Calculated properties

baddeleyite-type HfO2, hydrogen interstitial defect adjacent to hafnium-site yttrium (H_i–Y_Hf), spin magnetic moments of 1 and 0 μB in charge states -1 and -2, respectively, metastable in charge state -2 by HISS (remark: one charge is never the lowest (negative U); a lower electronic state was found; the pair isn't bound at some charges; the host also self-traps holes; such values missed their lab check) => free-to-bound emission linewidth at 0 K (hole capture in charge state -2) 0.50 eV
alpha-quartz SiO2 (P3_221), sodium interstitial defect adjacent to silicon-site magnesium (Na_i–Mg_Si), lowest formation energy configuration for each q by DD-r2SCAN (remark: not checked against measurements) => relaxation volume in charge state -1 with the Fermi level at the valence band maximum 33.7 Å³, relaxation volume of the defect with charge -1, electron chemical potential at the CBM 13.1 Å³, dE_f/dε_∥ ((001) biaxial strain, tension positive, charge state -1, EF = E_VBM) -182 meV/%, strain sensitivity of the defect formation energy under [100] uniaxial tensile stress, signed minimum over orientations (q = -1, Fermi level at VBM) -129 meV/%, strain coefficient of the formation energy (tension positive) for uniaxial loading along [100] with free lateral relaxation, most positive over orientations, charge -1, Fermi level at EV -44 meV/%